DFT results

B3LYP-D4/C-PCM with 12 explicit outer waters predicts that aqueous [Ba(H2O)9]²⁺ (tricapped trigonal prismatic, singlet) has an average Ba–O distance to the coordinated water molecules of 2.896 angstrom, an average number of solute–outer water hydrogen bonds with the solute as donor of 16 and an average number of solute–outer water hydrogen bonds with the solute as acceptor of 6.5.